{"compound": "the fourth transition state in the aqueous cleavage of the Si-N bond of Si(NH2)2F-NHSiH3 (a cluster model of silicon nitride) by water (helped by H2SO4)", "system": "3 further explicit waters, etchant at 1 mol/L, its parts already together, associative path; at this point: H transfer", "method": "ωB97M-V/SMD//B3LYP-D4", "Wiberg bond index of the Si–N bond to the leaving group": 0.69, "IAO-derived charge of the silicon center [e]": 1.79, "IAO partial charge of the leaving nitrogen atom [e]": -1.19}
{"compound": "CH3F on Si(100)-(2×1) bearing an OH–H pair on every dimer in the same-side (non-alternating) arrangement along the row", "system": "undissociated, 0.85 molecules/nm²", "method": "r²SCAN+rVV10", "remark": "not checked against measurements", "adsorption energy, defined as E(adsorbate/surface) − E(surface) − E(free adsorbate) [eV]": -0.34}
{"compound": "a-InGaZnO4 (cooling rate 3 K/ps)", "system": "Ga atom (bonded to 4 O at 1.82 to 1.91 Å), sample 1, generated by quenching, no defect introduced", "method": "LAK on r²SCAN geometries", "remark": "such values missed their lab check; a learned potential made the glass", "NQCC C_Q for Ga-71 [MHz]": 22.6}
{"compound": "clean Si(001)-2x1", "system": "reaction PH3(g) → PH2* + H* (dissociative adsorption) at neighbouring atoms of two dimers in one row (bare Ge and bare Ge), 2.36 nm² surface cell", "method": "rev-vdW-DF2//r²SCAN+rVV10", "remark": "r2SCAN+rVV10 missed its lab check on barriers; a higher saddle may lie on the way; the path was followed in a higher electronic state", "apparent activation energy (TS relative to the separated reactants) [eV]": -0.06, "backward reaction barrier [eV]": 0.97}
{"compound": "surface reaction CNH_ads → NH_ads + C_ads at the Al/Ir-terminated (110) surface of IrAl", "method": "RPBE//rev-vdW-DF2", "remark": "not checked against measurements", "reaction energy relative to isolated adsorbed species, without coadsorbate interactions [eV]": 1.37}
{"compound": "NH2/NH-terminated β-Si3N4(0001) (6.0 NH2 nm⁻², 6.0 NH nm⁻²)", "system": "band of the antisymmetric N-H stretch of hydrogen-bonded NH2 bonded to Si (one mode per cell) at the reacting site before the step N-MoF5* + NH3 → N-MoF4(NH2)* + HF (earlier: MoF6 binds at N-H and loses F as HF; one surface proton had also moved), cell area 1.5 nm²", "method": "PBEsol", "remark": "not checked against measurements", "infrared intensity per cell for polarization perpendicular to the surface [km/mol]": 18}
{"compound": "wurtzite AlN co-doped with Zn (4.17% of cation sites) and Si (4.17% of cation sites)", "system": "no applied stress, one SQS realization with cell contents Al44Zn2Si2N48, uniformly poled (one domain)", "method": "HSE06", "remark": "the same calculation in r2SCAN+rVV10 missed its lab check", "d33 piezoelectric coefficient [pm/V]": 5.0, "d31 piezoelectric coefficient [pm/V]": -2.1, "d15 piezoelectric coefficient [pm/V]": -2.7, "effective piezoelectric coefficient d33,f of a clamped film along c [pm/V]": 3.84}
{"compound": "gaseous BMeF2", "system": "name: difluoro(methyl)borane", "method": "r²SCAN-D4//ωB97X-D3(BJ)", "remark": "this method's mean absolute error is over its lab check's limit", "ionisation energy (vertical) [eV]": 12.63}